First-principles data

Within scalar-relativistic PBE0, a pair of neutral C and Au atoms in vacuum (lowest electronic state found, classical scattering, repulsive part of the potential, vs. center-of-mass energy) (remark: not checked against measurements) is found to have a diffusion cross-section Q⁽¹⁾ at E = 100 eV of 2.69 Å², a diffusion cross-section Q⁽¹⁾ at E = 300 eV of 1.65 Å², a diffusion cross-section Q⁽¹⁾ at E = 1000 eV of 0.840 Å² and a diffusion cross-section Q⁽¹⁾ at E = 3000 eV of 0.391 Å².
Within scalar-relativistic ωB97M-V, a pair of neutral Cl and Ti atoms in vacuum (lowest electronic state found, classical scattering, repulsive part of the potential, vs. center-of-mass energy) (remark: not checked against measurements) is found to have a diffusion cross-section Q⁽¹⁾ at E = 100 eV of 3.30 Å², a diffusion cross-section Q⁽¹⁾ at E = 300 eV of 1.94 Å², a diffusion cross-section Q⁽¹⁾ at E = 1000 eV of 0.917 Å² and a diffusion cross-section Q⁽¹⁾ at E = 3000 eV of 0.407 Å².
Within scalar-relativistic MP2, a pair of neutral Sc and Xe atoms in vacuum (lowest electronic state found, classical scattering, repulsive part of the potential, vs. center-of-mass energy) (remark: not checked against measurements) is found to have a diffusion cross-section Q⁽¹⁾ at E = 100 eV of 5.15 Å², a diffusion cross-section Q⁽¹⁾ at E = 300 eV of 3.02 Å², a diffusion cross-section Q⁽¹⁾ at E = 1000 eV of 1.50 Å² and a diffusion cross-section Q⁽¹⁾ at E = 3000 eV of 0.750 Å².
Within scalar-relativistic PBE0, a pair of neutral Si and Sr atoms in vacuum (lowest electronic state found, classical scattering, repulsive part of the potential, vs. center-of-mass energy) (remark: not checked against measurements) is found to have a diffusion cross-section Q⁽¹⁾ at E = 100 eV of 3.98 Å², a diffusion cross-section Q⁽¹⁾ at E = 300 eV of 2.25 Å², a diffusion cross-section Q⁽¹⁾ at E = 1000 eV of 1.07 Å² and a diffusion cross-section Q⁽¹⁾ at E = 3000 eV of 0.498 Å².